Calculated properties

| crystal | symmetry | system | measured | theory | remark | result |
|---|---|---|---|---|---|---|
| InGa2P3 | C2, monoclinic | (100) slab, 17.7 Å thick film | - | r2SCAN | - | electron affinity 3.9 eV |
| SrCa2YPd | P4/mmm, tetragonal | neutral Sr self-interstitial, 30-atom simulation cell | - | r2SCAN | - | density of states within about 0.4 eV of the Fermi level 0.979 states/eV per atom |
| Sr2Ti2O5 | P4/mmm | neutral C interstitial, 36-atom cell | - | BEEF-vdW | - | density of states within about 0.4 eV of the Fermi level 0.293 states/eV per atom |
| ordered ZrTe0.25Se0.75 | Pmm2, orthorhombic | - | - | PBEsol | - | transverse speed of sound in a polycrystal 3.168 km/s; elastic Debye temperature 383.8 K |
| ordered Ta0.6Nb0.4 | I4/mmm, tetragonal | Mo dopant on a Ta site (next to 4 Nb and 4 Ta), 1 in every 15 substituted | - | PBEsol | - | density of states within about 0.4 eV of the Fermi level 1.301 states/eV per atom |
| ordered Si3.5Ge1.5C2 | P1, triclinic | neutral Si vacancy (site 5 of 7), vs. pure elements, 28 atoms/cell | - | SevenNet-0 (machine-learned potential) | doubtful: it relaxed to a cell whose proportions differ from the given one's by over 8% | formation energy 0.7 eV |
| Ti8Al7Ge | Immm, orthorhombic | closely spaced impurity pair | - | LDA | - | density of states within about 0.4 eV of the Fermi level 0.832 states/eV per atom |
| ordered TiPdIn0.5Ga0.5 | P-6m2, hexagonal | neutral In vacancy, vs. pure elements, 36 atoms/cell | - | HSE06 | doubtful: it includes the strain energy of another functional's geometry | formation energy 1.4 eV |
| TaCl3Br | C2/m, monoclinic | - | - | HSE06+D3 | doubtful: two programs disagree under rev-vdW-DF2 | lattice constant c 8.334 Å |
| NiAg8In5 | Amm2, orthorhombic | - | - | PBEsol | - | formation energy 0.0 eV/atom |
| InAl3As2Sb2 | P3m1 | (11-20) surface, 4.2 Å film | - | optB88-vdW | - | ionization potential 5.6 eV |
| HfI4 (hafnium iodide) | P-1, triclinic | neutral H interstitial defect, 30-atom simulation cell | - | r2SCAN+D3(BJ) | - | net spin moment of the cell 1 μB; largest spin moment on one atom 0.256 μB |
| PtNiAgAl3 | P3m1, trigonal | (11-20) slab, 4.3 Å thick film | - | HSE06 | - | theoretical band gap 0.0 eV |
| ZrO2 (zirconium(IV) oxide) | C2/m, monoclinic | (001) slab, 13.0 Å thick film | ZrO2 (monoclinic, P21/c): mean surface energy = 1.9 J/m² (surface enthalpy, derived from calorimetric data) | r2SCAN | - | surface energy 1.4 J/m2 |
| CaMgY2 | P4/mmm, tetragonal | (110) slab, 7.9 Å thick film | - | MACE-MPA-0 (machine-learned potential) | - | surface energy 0.7 J/m2 |
| Ni4AgAl5 | P4/mmm, tetragonal | (101) slab, 11.3 Å thick film | - | PET-OMat-S (machine-learned potential) | - | surface energy 1.9 J/m2 |
| LiZr3 | I4/mmm | W substituting for Li, 1 in 8 | - | PBEsol | - | substitution energy 0.4 eV |
| Rb12In11GeAs12 | Cm | - | - | r2SCAN | - | theoretical widest gap near the Fermi level 0.275 eV; theoretical gap between filled and empty levels 0.000 eV |
| MgRhPdZn | F-43m, cubic | - | - | LDA | - | density of states within about 0.4 eV of the Fermi level 0.292 states/eV per atom |
| Pt12PdIn3 | P4/mmm, tetragonal | Mg dopant on an In site (site 1 of 2), 1 in every 6 substituted | - | r2SCAN+D3(BJ) | doubtful: it includes the strain energy of another functional's geometry | substitution energy -0.8 eV |
| BaCu2Se2 | Pnma, orthorhombic | (001) slab, 5.3 Å thick film | - | HSE12s | - | ionization potential 4.1 eV |
| Zn3Al3Ga2 | R-3m, rhombohedral | - | - | r2SCAN | - | volume 16 Å³/atom |
| InTaO4 (indium orthotantalate) | C2/m, monoclinic | (001) slab, 13.2 Å thick film | - | vdW-DF-cx | doubtful: it includes the strain energy of another functional's geometry | surface energy 1.2 J/m2 |
| 2H-NbS2 | P63/mmc | Rh substituting for Nb, 1 in 8 | - | rVV10 | - | substitution energy 1.7 eV |